{"compound": "Ni2AuSn", "space_group": "#63", "system": "[100] axis strained uniaxially by -2.4%", "method": "PET-MAD-S 1.6 (machine-learned potential)", "volume [Å³ per atom]": 14.4}
{"compound": "MnO2", "space_group": "Fm-3m", "method": "DFT-LDA", "remark": "doubtful", "formation energy [eV per atom]": -1.57, "measured": "MnO2 (phase not stated): formation enthalpy -125 kcal/mol (298 K)"}
{"compound": "zinc-blende CdS", "space_group": "F-43m", "system": "at 4 GPa", "method": "DFT (PBEsol)", "birefringence (extraordinary less ordinary index)": 0.000, "measured": "CdS (hexagonal, P63mc) at ambient pressure: size of the birefringence 0.023 (at 589 nm)"}
{"compound": "Sb4Ga2PNAs4", "space_group": "C222", "method": "DFT (PBE)", "density [g/cm³]": 5.211, "mean distance to the nearest neighbour [Å]": 2.467, "lattice constant a [Å]": 6.466, "lattice constant b [Å]": 15.14, "lattice constant c [Å]": 6.321, "mean distance from the Sb site to its first shell of neighbours [Å]": 2.285}